Simulation summary

Calculations on gaseous ZrI4 (name: zirconium tetraiodide) with ωB97X-D3(BJ) yield a distance from the zirconium centre to a ligand iodine atom of 2.636 Å, a smallest iodine–zirconium–iodine angle of 109 ° and a largest angle subtended at Zr by two I atoms of 110 °.

Calculations on the ligand redistribution ZrCl4(g) + AlI3(g) → ZrCl3I(g) + AlClI2(g) with ωB97X-D3(BJ) yield a Zr-I bond length in the first product (bond formed by the reaction) of 2.65 Å, a Mayer bond order of the first product's new zirconium–iodine bond of 1.19 and a partial atomic charge (Hirshfeld) on Zr in product 1 of 0.56 e.

Calculations on gaseous ZrI2⁻ (doublet, anion of: zirconium diiodide) with ωB97X-D3(BJ) (remark: a ground state's spin is unsure) yield a distance from the zirconium centre to a ligand iodine atom of 2.736 Å and an angle subtended at Zr by two I atoms of 180 °.